DFT results

Compound & Case & Method & Remark & Result \\
\hline
K-doped perovskite CaTiO$_3$ with 1 V_O (2 K_Ca per 8 f.u.) & lowest arrangement found, stress-free, space group Pm & PBEsol & not checked against measurements & lowest non-acoustic phonon frequency at the gamma point (39-atom cell, LO-TO splitting omitted) 44 cm-1; maximum zone-center optical frequency ω$_{max}$ for the 39-atom cell excluding LO-TO splitting 856 cm-1 \\
perovskite BaZrO3 with 1 In for Zr and 1 F for O in 8 formula units & lowest arrangement found, stress-free, space group Pm & PBEsol & not checked against measurements; its symmetry isn't settled & lowest non-acoustic phonon frequency at the gamma point (40-atom cell, LO-TO splitting omitted) 16 cm-1; maximum zone-center optical frequency ω$_{max}$ for the 40-atom cell excluding LO-TO splitting 782 cm-1 \\
cell of 16 SrO formula units in the NaCl structure with 4 Ba substituting for Sr & one quasi-random cell, stress-free, space group P1 & PBEsol & not checked against measurements & lowest non-acoustic phonon frequency at the gamma point (32-atom cell, LO-TO splitting omitted) 75 cm-1; maximum zone-center optical frequency ω$_{max}$ for the 32-atom cell excluding LO-TO splitting 427 cm-1 \\